Calculated properties

The (100) surface of strontium arsenide in Immm (d_slab = 11.4 Å) was studied in HSE06 hybrid DFT, where its work function equals 3.24 eV.
Within DFT (PBEsol), the (100) surface of InIr2U2 in P4/mbm (d_slab = 11.4 Å) (remark: doubtful) is found to have a largest on-site spin moment of 1.961 μB.
A neutral H interstitial in Ta3Nb5As3P5 in Cm (32-atom cell) was studied in r2SCAN meta-GGA, where its D(E) averaged from about 0.4 eV below to about 0.4 eV above E_F equals 0.255 states/eV per atom.
SnHf4S10 in C2/m was studied in MS1, where its calculated electronic band gap equals 1.28 eV.